First-principles data

Crystal & Space group & Theory & Result \\
\hline
Cs2PdI2Br4 & I4/mmm & r²SCAN+rVV10 & C11 25.8 GPa; C12 20.7 GPa; C13 5.6 GPa; C33 50.2 GPa; C44 5.6 GPa; C66 18.7 GPa \\
C14H12FNO2 & #7 & r²SCAN+rVV10 & E_hull 253 meV atom⁻¹; cohesive energy per atom 5.11 eV atom⁻¹; ρ_calc 1.46 g/cc \\